Computed values

At the r2SCAN with semicore states level, a Ga atom (bonded to 5 O at 1.82 to 2.17 Å) in amorphous In-Ga oxide (In:Ga = 1:1) (defect-free, quenched sample 5) (remark: such values missed their lab check; a learned potential made the glass) shows a C_Q(⁷¹Ga) of -33.7 MHz.
According to transition-state theory on r2SCAN+rVV10, the reaction O-SnMe3* + H2O → O-SnMe2(OH)* + CH4 (co-reactant's ligand exchange; following O-H* + SnMe4 → O-SnMe3* + CH4; the grafted Sn is bonded to one O of the surface) on α-cristobalite SiO2(101) surface with 4.9 single silanol groups/nm² (simulation cell of area 1.63 nm²) (remark: this method missed its lab check on barriers) has a decadic logarithm of the rate of passage over the barrier (s⁻¹ per empty site) starting from gas at 1 Torr and 100 °C of -7.6, a decadic logarithm of the rate of passage over the barrier (s⁻¹ per empty site) starting from gas at 1 Torr and 200 °C of -5.5, a decadic logarithm of the rate of passage over the barrier (s⁻¹ per empty site) starting from gas at 1 Torr and 300 °C of -4.2, a decadic logarithm of the rate of passage over the barrier (s⁻¹ per empty site) starting from gas at 1 Torr and 400 °C of -3.2, a log10 k for the surface reaction of the adsorbed reactant (k in s⁻¹, 100 °C) of -5.9 and a log10 k for the surface reaction of the adsorbed reactant (k in s⁻¹, 200 °C) of -1.9.
At the r2SCAN on r2SCAN+rVV10 geometries level, reacted HCl (split into Cl (on Ge) and H2O (with OH from the slab, with no bond to the surface)) on (OH + H)/Ge(100)-(2×1) (one pair per dimer, all OH on one side of the row) (coverage = 0.78/nm2) (remark: other products may be lower) shows a change in vacuum level on adsorption (after minus before) of 0.11 eV.
At the HSE06 on r2SCAN geometries level, an O atom (bonded to 2 In and 1 Ga; 4.00 Å from the defect) at an O vacancy (charge 0; the missing O was bonded to 3 Ga; nearest metals Ga at 2.2 Å, Ga at 2.3 Å, Ga at 2.3 Å, Zn at 2.8 Å and Ga at 3.1 Å) in amorphous In-Ga-Zn oxide (In:Ga:Zn = 1:4:1) (remark: such values missed their lab check; a learned potential made the glass; includes a lasting rearrangement of the glass) shows a ¹⁷O NMR quadrupolar coupling parameter C_Q of 5.67 MHz.
At the HSE level, an O vacancy with added F near the Al2O3/In0.5Ga0.5As(110) interface (within the amorphous Al2O3 network, 0.3 Å beyond interface 1, where the upper (110) surface of In0.5Ga0.5As joins it) (remark: one site in one model) shows a net spin moment of the cell at charge 0 of 1 μ_B, a nearest-neighbor distance of the F atom, to Al, charge state 0 of 1.775 Å, an IAO partial charge on F (charge state 0) of -0.48 e and a maximum on-site spin moment from Hirshfeld partitioning, on Ga, charge state 0 of 0.24 μ_B.
According to r2SCAN + T-matrix and Boltzmann transport, copper on the gallium site in alpha-gallium sesquioxide [R-3c] (defect conc. 1E20/cm³, zero charge, 2 unpaired e⁻) (remark: this method missed its lab check; leaves out scattering by the defect's spin or reorientation) has a mean phonon relaxation rate due to defect scattering at 1.5 THz of 0.093 ns⁻¹, a mean phonon relaxation rate due to defect scattering at 2 THz of 0.33 ns⁻¹, a mean phonon relaxation rate due to defect scattering at 3 THz of 2.2 ns⁻¹, a mean phonon relaxation rate due to defect scattering at 4 THz of 12 ns⁻¹, a mean phonon relaxation rate due to defect scattering at 6 THz of 16 ns⁻¹ and a mean phonon relaxation rate due to defect scattering at 8 THz of 10 ns⁻¹.
At the r²SCAN level, a free-standing 1.07 nm thick (11-20) film of Al3Ir [P63/mmc] (5 atomic layers, 300 K, current along [0001]) (remark: not checked against measurements) shows a ballistic conductance per unit width at E − EF = -0.2 eV of 3.74 G₀/nm, a ballistic conductance per unit width at E − EF = -0.1 eV of 3.40 G₀/nm, a ballistic conductance per unit width at E − EF = +0.1 eV of 3.43 G₀/nm and a ballistic conductance per unit width at E − EF = +0.2 eV of 3.17 G₀/nm.
According to rev-vdW-DF2, an ordered monolayer of the carboxylic acid C7H5F9O2 (R-COOH → RCOO* + ½ H2, R = 1H,1H,2H,2H-perfluorohexyl) on bare Co(0001) (3.81 molecules per nm², 2 per cell) (remark: this kind of calculation missed its lab check; such changes were mostly too negative) has a work function shift ΔΦ on coating of 0.57 eV.